Calculated properties

rev-vdW-DF2 gives Au4Ge4BiSb3 in P3m1, no. 156 (remark: doubtful: it includes the strain energy of another functional's geometry) an energy of mixing from AuGeBi and AuGeSb in the P3m1 structure of 2.555 meV/atom.
vdW-DF3-opt2 gives Ca2ZnNSb in P4/mmm a lowest optical phonon at the zone centre (negative if imaginary) of 43.85 cm⁻¹.
DFT (PBEsol) predicts that the Co-Pt-Ni-Al compound Co2Pt2NiAl in P4mm, no. 99 has a transverse speed of sound in a polycrystal of 2.780 km/s and an elastic Debye temperature of 399.8 K.
MACE-MPA-0 (machine-learned potential) predicts that tungsten hydride (WH) in P6_3/mmc, no. 194 has a lowest optical phonon at the zone centre (negative if imaginary) of 118.9 cm⁻¹.